First-principles data

orthorhombic Hg3SSeTe in Imm2; DFT-LDA; lowest ω_opt(Γ) (< 0 if imaginary) 16.49 cm⁻¹
trigonal Pb3GeSn2 in P3m1; PET-OMAD-S (machine-learned potential); lowest ω_opt(Γ) (< 0 if imaginary) 19.69 cm⁻¹
Pd2AgAs in Fm-3m; HSE06 hybrid DFT; lowest ω_opt(Γ) (< 0 if imaginary) 96.78 cm⁻¹
hexagonal Mn3Ge, -1.5% [0001] uniaxial strain; DFT (PBEsol); lowest ω_opt(Γ) (< 0 if imaginary) 128.4 cm⁻¹
rhombohedral LaZnGa2 in R-3m, using the LaAuGa2 cell parameters; DFT (PBEsol); lowest ω_opt(Γ) (< 0 if imaginary) 76.13 cm⁻¹; ab-plane electron-phonon resistivity at 300 K 31.53 μΩ-cm; c-axis electron-phonon resistivity at 300 K 35.41 μΩ-cm; electron-phonon coupling constant λ 0.459; electron MFP at 300 K 6.870 nm
monoclinic Cd6Te5Se in Cm, under biaxial strain of +1.5% in the (010) plane; DFT (PBEsol); lowest ω_opt(Γ) (< 0 if imaginary) 26.58 cm⁻¹
chalcopyrite CdSnSb2, +2.4% (100) biaxial strain, out-of-plane dimension fixed; DFT (PBEsol); lowest ω_opt(Γ) (< 0 if imaginary) 36.29 cm⁻¹
tetragonal Ga3AlN4 in I-42m, -1.5% [001] uniaxial strain; GFN1-xTB (tight binding); lowest ω_opt(Γ) (< 0 if imaginary) 127.1 cm⁻¹
TaS2 in R-3m; rVV10; lowest ω_opt(Γ) (< 0 if imaginary) 204.8 cm⁻¹
rhombohedral InGa4N2As3 in R3m, at 3 GPa; r2SCAN meta-GGA; lowest ω_opt(Γ) (< 0 if imaginary) 33.23 cm⁻¹
monoclinic SnPb4S2Te3 in Cm; SevenNet-0 (machine-learned potential); lowest ω_opt(Γ) (< 0 if imaginary) 24.35 cm⁻¹
tetragonal TaTi2Mo3 in P4/mmm; HSE06 hybrid DFT; lowest ω_opt(Γ) (< 0 if imaginary) -75.22 cm⁻¹
Mg6InSn in P4/mmm; DFT (PBEsol); lowest ω_opt(Γ) (< 0 if imaginary) 68.38 cm⁻¹; ab-plane electron-phonon resistivity at 300 K 7.532 μΩ-cm; c-axis electron-phonon resistivity at 300 K 8.385 μΩ-cm; electron-phonon coupling constant λ 0.384; electron MFP at 300 K 13.96 nm
rhombohedral Ca2SCl2 in R-3m; rev-vdW-DF2; lowest ω_opt(Γ) (< 0 if imaginary) 90.33 cm⁻¹; average κL at 300 K 5.813 W/(m K); phonon thermal conductivity perpendicular to the c-axis at 300 K 8.081 W/(m K); mean phonon thermal conductivity κph at 300 K, excluding phonon-isotope scattering 5.926 W/(m K)
tetragonal NaGaS2 in I-42d; r2SCAN meta-GGA; lowest ω_opt(Γ) (< 0 if imaginary) 92.33 cm⁻¹; direction-averaged optical dielectric constant 4.275; polarization-averaged long-wavelength refractive index 2.067; refractive index difference ne − no 0.000
trigonal Sn2TiS3Se3 in P3m1, at 2 GPa; DFT-LDA; lowest ω_opt(Γ) (< 0 if imaginary) 30.30 cm⁻¹